r²SCAN+rVV10 gives Sr4Sn4O11 (Pm) a heat of formation of -2.45 eV/atom. HSE06 gives Co3SiGe3 (Cm) a heat of formation of 0.08 eV/atom. LDA predicts that MgZn2SnSe4 (I-42m) has a heat of formation of -0.59 eV/atom. WC gives Fe3GaAl (R-3m) (remark: doubtful: it includes the strain energy of another functional's geometry) a heat of formation of -0.13 eV/atom. BLYP+D3 predicts that alpha-Si3N4 (remark: doubtful: it includes the strain energy of another functional's geometry) has a heat of formation of -1.35 eV/atom. Experimentally, Si3N4 (P31c) has a formation enthalpy of -850.9 kJ/mol (α). PBEsol predicts that Zr4Zn2In5 (P2/m) has a heat of formation of -0.35 eV/atom. MACE-MPA-0+D3(BJ) (machine-learned potential) predicts that LuInO3 (Pnma) has a heat of formation of -2.81 eV/atom. r²SCAN+SOC gives HfTaNbWC4 (Cm) (remark: doubtful: it includes the strain energy of another functional's geometry) a heat of formation of -0.62 eV/atom. r2SCAN gives Y2SiSe (I41/amd) a heat of formation of -1.55 eV/atom. PET-OMAD-S (machine-learned potential) predicts that CdHgZnTe3 (P3m1) has a heat of formation of -0.29 eV/atom. HSE06 gives B5N2P2As (I-4m2) a heat of formation of -0.15 eV/atom. MACE-MPA-0 (machine-learned potential) predicts that TlIn2N3O6 (C2) (remark: doubtful: it relaxed to a cell whose proportions differ from the given one's by over 8%) has a heat of formation of -0.52 eV/atom.